First-principles data

DFT-HSE06 gives interstitial Ga near the amorphous-SiO2-on-amorphous-InGaZnO4 interface (model 2) (interface 2, 0.9 Å into a-InGaZnO4, charge +3: bonded to 5 O, charge +1: bonded to 3 O + 1 Si) (remark: one site in one model; a metastable level; includes a wider rearrangement of the stack; not converged with the cell's size; its depth differs with its charge; this method missed its lab check) a transition level above valence band of amorphous InGaZnO4 (+2/+1) of 1.07 eV, a transition level below conduction band of amorphous InGaZnO4 (+2/+1) of 1.55 eV, a transition level above valence band of amorphous SiO2 (+2/+1) of 1.80 eV and a transition level below conduction band of amorphous SiO2 (+2/+1) of 5.67 eV. TASK gives an O vacancy with 2 N in place of 2 O beside it near the interface of amorphous Al2O3 on amorphous InGaZnO4 (2.0 Å into the amorphous Al2O3 from interface 1) (remark: one site in one model; includes a wider rearrangement of the stack; the same calculation in HSE06 missed its lab check) a transition level above valence band of amorphous InGaZnO4 (+1/0) of 2.17 eV.